| Compound | Symmetry | Theory | Remark | Mixing energy relative to GaAlS3 and GaAlTe3 in the Cmc21 structure [meV/atom] |
|---|---|---|---|---|
| GaAlTeS2 | Cmc21 | DFT-LDA | doubtful: the cell and its end members may not have kept one structure | 62.35 |